Simulation summary

| formula | symmetry | case | theory | remark | result |
|---|---|---|---|---|---|
| (0 1 0)-oriented Pb3S2Se surface | P21/m | 6.3 Å thick film | r2SCAN | - | ionization energy 4.69 eV |
| Ti2CO | - | (110) surface slab, roughly 8 Å in thickness, outermost Ti sites occupied by V | HISS | doubtful: this k-mesh is coarse for a metal | work function 4.29 eV |
| (0001)-oriented intermetallic Pt2AuAg3 surface | P-3m1 | 14.1 Å thick film | GAM | doubtful: it includes the strain energy of another functional's geometry | surface energy 0.65 J/m2 |
| intermetallic Fe2Pt3 | Fdd2 | - | HSE06 | doubtful: it includes the strain energy of another functional's geometry | formation energy -0.42 eV/atom |
| intermetallic CoPtCuAl5 | P4mm | - | r2SCAN | - | lattice constant a 2.860 Å; lattice constant c 13.51 Å; density 6.803 g/cm³; mean distance to the nearest neighbour 2.582 Å; shortest distance between two atoms 2.432 Å |
| VPd3 | Pm-3m | - | r2SCAN | - | density of states within about 0.4 eV of the Fermi level 0.903 states/eV per atom; spin polarisation near the Fermi level 54.09 %; largest spin moment on one atom 1.852 μB |
| Nb3WC4 (niobium tungsten carbide) | Fmm2 | - | HSE06 | doubtful: it includes the strain energy of another functional's geometry | formation energy -0.20 eV/atom |
| intermetallic W4Cr5 | I4/mmm | - | HSE06 | doubtful: it includes the strain energy of another functional's geometry | formation energy 0.67 eV/atom |